DFT results

Pt diffusing via O-Si⁴⁺-O in a-SiO$_2$ (model C, site 60, Si-O-Si bond angles of 131° and 129°) / PET-MAD (a learned potential) / formation energy with respect to the atom in crystalline silicon 3.51 eV / diffusion barrier 2.72 eV
Na migration along O–Pb–O (Pb substituting for Si⁴⁺) in amorphous SiO$_2$ (model D, site 16, Si–O–Si angles 115° and 123°) / r²SCAN (CP2K, relaxed, arrangements: 3) / formation energy with respect to the atom in crystalline silicon -5.17 eV / reaction energy of the hop 0.0501 eV
Ir Σ11(113) with Si_Ir at the tight GB site / LDA (CP2K, on a learned potential's structure) / area-specific resistance 1.165 fΩ m²
S_Ge substitutional defect with 1 Ti, 1 Ge and 2 Si nearest neighbors at site 4 in plane 1 of Si$_{0.5}$Ge$_{0.5}$/a-Ti$_{0.50}$(Si,Ge)0.50 interface sample 15 / PET-MAD (a learned potential, unrelaxed) / E$_{seg}$ (bulk → site) -1.10 eV
a Σ3 twist (110) grain boundary in Mo with S in hole 1 and S for its roomy atom / LDA (SIESTA, on a learned potential's structure, single-ζ) / area-specific resistance 1.413 fΩ m²
Ga-doped a-Ti$_{0.33}$(Si,Ge)0.67/Si$_{0.5}$Ge$_{0.5}$ contact sample 4 (dopant on Si site 1, plane 4, coordination: 1 Ge + 3 Si) / a tunnelling model on r²SCAN (VASP, unrelaxed) / log₁₀ of the contact resistance-area product in Ω·cm² -9.37
insertion of SiF(NH$_2$) into the H$_3$Ge–SH bond / OrbMol (a learned potential, on PBE0 structures) / binding energy E$_b$ of the complex 11.44 kJ/mol / energy barrier of the insertion reaction 62.33 kJ/mol / overall reaction energy -146.70 kJ/mol
Si²⁺–O–Si⁴⁺ migration pathway for Na across bridge #15 (142° angle at O) at the model A Si(001)–SiO$_2$ interface / PET-MAD (a learned potential) / formation energy with respect to the atom in crystalline silicon -3.17 eV / diffusion barrier 1.22 eV
As_Si point defect in layer 1 of Si$_{0.5}$Ge$_{0.5}$/a-Ti$_{0.62}$(Si,Ge)0.38 interface sample 3 (site 1, coordination environment: 3 Ti, 2 Ge, 1 Si) / PET-MAD (a learned potential, unrelaxed) / E$_{seg}$ (bulk → site) -0.852 eV
substitutional Ga on Si site 10 (7 Ni and 2 Si neighbors) in the film of the amorphous Ni$_{0.50}$Si$_{0.50}$/Si contact (sample 3) / a tunnelling model on r²SCAN (VASP, relaxed) / log₁₀ of the contact resistance-area product in Ω·cm² -9.22
a Σ3(112) grain boundary in W with P in hole 1 / PET-MAD (a learned potential) / GB segregation energy E$_{seg}$ per defect -1.15 eV / excess volume ΔV/A 0.991 angstrom
Sb-doped a-Ti$_{0.33}$(Si,Ge)0.67/Si$_{0.5}$Ge$_{0.5}$ contact sample 4 (dopant on Si site 1, plane 4, coordination: 1 Ge + 3 Si) / a tunnelling model on r²SCAN (VASP, relaxed, force limit: 0.015, k points: 4, spin orbit: False) / log₁₀ of the contact resistance-area product in Ω·cm² -9.48
a Σ9(221) grain boundary in Cu with S in hole 3 / PET-MAD (a learned potential) / GB segregation energy E$_{seg}$ per defect -0.0857 eV / excess volume ΔV/A 0.973 angstrom
insertion of Al(SiH$_3$) into the H$_3$Si–OCH$_3$ bond / r²SCAN (PySCF) / binding energy E$_b$ of the complex 47.68 kJ/mol / energy barrier of the insertion reaction -41.06 kJ/mol / overall reaction energy -195.57 kJ/mol
silicon contacted by amorphous Ti$_{0.50}$Si$_{0.50}$ (sample 9) with B in place of Si at site 4 of plane 4 (4 neighboring Si atoms) / r2SCAN / volume change on adding the dopant -13.3 Å^3 / residual energy (dopant removed) 0.0011 eV / residual volume change after dopant removal (absolute value) 0.26 Å^3
Cu Σ5(100) twist boundary (model 2, 2× cell) with V_Cu at the tight site / PET-MAD (a learned potential, grain ang: 16, relaxed ang: 12) / GB segregation energy E$_{seg}$ per defect -0.211 eV / boundary energy γ 1.29 J/m^2 / excess volume ΔV/A 0.499 angstrom